## tetragonal AsRu2SiSr (space group #107)
rev-vdW-DF2 results
density of states within about 0.4 eV of the Fermi level: 0.491 states/eV per atom

## tetragonal Al2GeSiTa8 (space group #89)
HSE06 results
density of states within about 0.4 eV of the Fermi level: 0.451 states/eV per atom
shear modulus (Hill average): 125.6 GPa
Young's modulus (Hill average): 314.2 GPa
highest zone-centre vibration of the computed cell: 471.2 cm⁻¹
energy of mixing from Ta4AlSi and Ta4AlGe in the I422 structure: -2.798 meV/atom
Poisson's ratio (Hill average): 0.251

## monoclinic CHfZr5 (space group #8)
r2SCAN results
density of states within about 0.4 eV of the Fermi level: 0.863 states/eV per atom
highest zone-centre vibration of the computed cell: 546.0 cm⁻¹
energy of mixing from Hf6C and Zr6C in the P-31m structure: 1.379 meV/atom

## trigonal Rh9Sb2Ti (space group #164)
r2SCAN+SOC results
density of states within about 0.4 eV of the Fermi level: 0.675 states/eV per atom

## orthorhombic Co2FeGa2In2 (space group #69)
PBEsol results
remark: doubtful: two programs disagree under PBEsol
density of states within about 0.4 eV of the Fermi level: 0.587 states/eV per atom
largest spin moment on one atom: 1.126 μB

## Sn2MoSiO6 (space group R3)
LDA results
density of states within about 0.4 eV of the Fermi level: 0.350 states/eV per atom
spin polarisation near the Fermi level: 84.79 %
largest spin moment on one atom: 1.501 μB

## Co4NiPtGa6 (space group I4/mmm)
HISS results
density of states within about 0.4 eV of the Fermi level: 0.179 states/eV per atom

## tetragonal PtRuScZr (space group #119)
N12 results
density of states within about 0.4 eV of the Fermi level: 0.715 states/eV per atom